Computed values

The reaction C2F3O2* → C2F3O* + O* at a full inhibitor layer of CF3COOH (bound by CF3COOH → C2O2F3* + ½ H2; 6.1 per nm²) on bare Cu(111) surface (surface cell area 1.48 nm²) was studied in transition-state theory on rev-vdW-DF2//r²SCAN+rVV10 (remark: r2SCAN+rVV10 missed its lab check on layers' densities and losses; other bonds change too), where its log10(kf/s⁻¹) at 250 °C equals -8.4.